rev-vdW-DF2 predicts that a neutral selenium-on-tungsten antisite (Se_W) in WSeTe in P-3m1, no. 164 (24-atom supercell, elemental reference states) has a defect formation energy of 3.4 eV.

GGA-PBE gives MgZn3Si4N8 in P1, no. 1 a calculated band gap of 3.3 eV.